According to PW91, GeHf<sub>2</sub>O<sub>6</sub> (C222) ((100)-plane biaxial strain: +2%, cell clamped out of plane) (remark: doubtful) has a directionally averaged hole effective mass (harmonic mean) of 2.886 m0. According to PBEsol, NbTaLi<sub>2</sub>O<sub>6</sub> (R3) ((0001) biaxial strain, ε = -1%) has a directionally averaged hole effective mass (harmonic mean) of 1.843 m0.